Calculations on zinc-blende HgTe with PBE yield an a of 6.656 Å, a calculated density of 7.392 g/cm^3, an average distance from each atom to its closest neighbor of 2.882 Å, a shortest bond length from Te to its first coordination sphere of 2.882 Å and a maximum distance from Te to its first-shell neighbors of 2.882 Å. Experimentally, it has a = 6.43 Å (300 K) and a density of 8.079 g/cm³ (single crystal, 290 K).
With PBE, we obtain for ScSb5O12 [R-3m] (remark: doubtful) a direction-averaged hole mass m_h (harmonic mean) of 2.801 m0.